Q: What does r²SCAN+rVV10 give for ordered BeTe0.75Se0.25 (space group P-4m2)?
A: The theoretical density is 4.92 g/cm^3, the energy above the convex hull of competing phases is 28 meV/atom and the cohesive energy (E_coh) is 3.77 eV per atom.